Computed values

We ran r2SCAN on BeNi2F6 (P42/mnm, #136) and found that its formation energy is -2.55 eV per atom.
We ran r2SCAN on KOsO3 (R-3) and found that its formation energy is -1.41 eV per atom.
When RbAl(CN2)2 (I4/mcm) is calculated with r2SCAN, the formation energy is -0.60 eV per atom.
When Sc3AuO (Pm-3m, #221) is calculated with PBE, the formation energy is -1.61 eV per atom.
When BaMgTe2 (P21/c, #14) is calculated with r2SCAN+rVV10, the formation energy is -1.53 eV per atom.
We ran r2SCAN on CaCuP (F-43m) and found that its formation energy is -0.65 eV per atom.
When TlAcSe2 (R-3m, #166) is calculated with r2SCANh, the formation energy is -1.72 eV per atom.
We ran r2SCAN+U on Co2O3 (Pbcn) and found that its formation energy is -1.13 eV per atom.
When MgAu2RhO4 (C2/m, #12) is calculated with r2SCAN, the formation energy is -1.15 eV per atom.
We ran r2SCAN on Na4SnO4 (sodium orthostannate) (P-1, #2) and found that its formation energy is -1.71 eV per atom.
We ran PBE on Cu2B3PS4 (I-4m2, #119) and found that its formation energy is -0.28 eV per atom.
When Mn3Rh4Te (R-3m, #166) is calculated with r2SCAN, the formation energy is -0.41 eV per atom.
We ran r2SCAN+rVV10 on Zr2Br3Cl (P-6m2, #187) and found that its formation energy is -1.64 eV per atom.
When LiPd2Al (Fm-3m, #225) is calculated with PBE, the formation energy is -0.81 eV per atom.
We ran r2SCAN+rVV10 on TlBr3 (thallium(III) bromide) (I4132, #214) and found that its formation energy is -0.53 eV per atom. In experiments on TlBr3 (phase not stated), the formation enthalpy is -59 kcal/mol (298 K).
When AlB3O6 (C2) is calculated with PBE, the formation energy is -2.50 eV per atom.
We ran r2SCAN on SrSn2P2 (R-3m, #166) and found that its formation energy is -0.60 eV per atom.
We ran rev-vdW-DF2 on AlSbO3 (R-3, #148) and found that its formation energy is -2.31 eV per atom.
When KBaIrP2 (Cmcm, #63) is calculated with PBE, the formation energy is -0.61 eV per atom.
We ran r2SCAN on Ta3C2N (P3m1, #156) and found that its formation energy is -0.86 eV per atom.
We ran r2SCAN on rhombohedral antimony triselenide (R-3m, #166) and found that its formation energy is -0.26 eV per atom. In the lab, Sb2Se3 (orthorhombic, Pnma) shows a formation enthalpy of -127.6 kJ/mol, or -0.2645 eV/atom (298 K).
We ran PBE on LaAsO3 (Pnma) and found that its formation energy is -2.38 eV per atom.
We ran r2SCAN on alpha-magnesium antimonide and found that its formation energy is -0.49 eV per atom. Experiment gives it a formation enthalpy of -68.1 kcal/mol, or -0.591 eV/atom.
We ran r2SCAN on Nb3MoBe2B2 (Pmm2, #25) and found that its formation energy is -0.52 eV per atom.
We ran r2SCAN on La7Os4C9 (C2/m, #12) and found that its formation energy is -0.40 eV per atom.
We ran r2SCAN on Ba2HgAlSi2 (P-6m2, #187) and found that its formation energy is -0.46 eV per atom.
When YFeN2 (I-42d) is calculated with r2SCAN+rVV10, the formation energy is -0.89 eV per atom.
We ran r2SCAN on LuZnGa (P63mc, #186) and found that its formation energy is -0.62 eV per atom.
When PBrCl2 (Pnma, #62) is calculated with r2SCAN+D4, the formation energy is -0.70 eV per atom.
We ran r2SCAN on Pa3BiN (Pm-3m) and found that its formation energy is -0.72 eV per atom.
We ran PBE on BaMo6Se2S6 (R-3, #148) and found that its formation energy is -0.85 eV per atom.
We ran r2SCAN+U on Ni3AsO6 (P2/m, #10) and found that its formation energy is -1.24 eV per atom.